Simulation summary

| crystal | symmetry | case | theory | remark | highest-frequency Γ mode without LO–TO splitting [cm⁻¹] |
|---|---|---|---|---|---|
| ordered Al0.6Ga0.4Sb0.4As0.6 | Cm | biaxially strained by +1% in the (001) plane | DFT-HSE06 | without LO-TO splitting | 352 |
| Ga4C3 | R-3m | biaxially strained by -0.8% in the (0001) plane | DFT-PBEsol | without LO-TO splitting | 671 |
| ordered Sn0.1Ge0.3Si0.6 | Imm2 | biaxially strained by +1.5% in the (100) plane | DFT-r2SCAN | without LO-TO splitting | 471 |
| Zn3CuIr2 | Cmmm | same cell size and shape as Ir2AuZn3 | PET-OMAD-S (machine-learned potential) | without LO-TO splitting | 234 |
| InPd2Zr | Fm-3m | - | HSE12 | without LO-TO splitting | 169 |
| BeZn4S2Se3 | R3m | - | DFT-PBEsol | without LO-TO splitting | 539 |
| In3NaP2Te2 | P-4m2 | - | HISS | without LO-TO splitting | 328 |
| ordered In0.75Ga0.25Se0.25S0.75 | Pm | biaxially strained by -1% in the (001) plane | PET-OMat-S (machine-learned potential) | without LO-TO splitting | 327 |
| BeNaAs | P-6m2 | same cell size and shape as NaBeP | DFT-HSE06 | without LO-TO splitting | 695 |
| NbSc2LiO6 | R3 | biaxially strained by +4.5% in the (0001) plane, cell otherwise fixed | DFT-HSE06 | without LO-TO splitting | 714 |
| NbNi2In | Fm-3m | - | DFT-r2SCAN | without LO-TO splitting | 195 |
| Al2Hg2MgBa | P-3m1 | - | AM05 | without LO-TO splitting | 271 |
| C54 Al2Ru | - | uniaxial strain ε = -1.5% along [010] | DFT (LDA) | without LO-TO splitting | 473 |
| ZrPdSn | F-43m | +1% biaxial strain in the (111) plane | DFT-r2SCAN | without LO-TO splitting | 195 |
| Ca2NiPt3 | R-3m | - | HISS | without LO-TO splitting | 248 |
| ordered Mg0.25Zn0.75S0.75Te0.25 | P3m1 | - | PET-MAD-S 1.6 (machine-learned potential) | without LO-TO splitting | 367 |
| PtCr2 | Fd-3m | - | PET-OMat-S (machine-learned potential) | without LO-TO splitting | 277 |
| AlOCl | Pmmn | - | r²SCAN+D3(BJ) | without LO-TO splitting | 828 |
| ZnRuTi2 | P4/mmm | - | PET-OMAD-S (machine-learned potential) | without LO-TO splitting | 295 |
| In2IrLi | Fm-3m | - | PET-OMAD-S (machine-learned potential) | without LO-TO splitting | 319 |
| Zn5SSe3Te | R3m | - | PET-OMAD-S (machine-learned potential) | without LO-TO splitting | 224 |
| CuBOSe | Cc | at a pressure of 3 GPa | DFT-r2SCAN | without LO-TO splitting | 1163 |
| NbHfSi2C4 | P3m1 | - | DFT-HSE06 | without LO-TO splitting | 828 |
| FeMgO2 | P4/mmm | - | DFT-r2SCAN | doubtful: the run may have ended in a false, metastable or unconverged electronic or spin state; without LO-TO splitting | 478 |